Calculated properties

Q: What does MACE-MPA-0 (machine-learned potential) give for GaInS3 in No. 194?
A: The isotropic shear modulus μ (Hill approximation) is 27.68 GPa, the E_VRH is 74.35 GPa, the elastic tensor component C11 is 112.0 GPa, the elastic tensor component C12 is 77.89 GPa, the elastic tensor component C13 is 45.96 GPa and the elastic tensor component C33 is 146.8 GPa.

Q: What does HISS+SOC give for stannous selenide in No. 11 (-2% [100] uniaxial strain)?
A: The conduction-band effective mass is 0.22 m0.

Task: estimate the HSE06 result for CdSe7Zn6 in No. 160.
Answer: average volume per atom 24 Å³ per atom

Q: What does optPBE-vdW give for AsCdSbSn in No. 9 (+2% [001] uniaxial strain)?
A: The ΔE vs. the undeformed cell is 1.950 meV atom⁻¹ and the axial stress under uniaxial loading (tensile positive) is 0.994 GPa.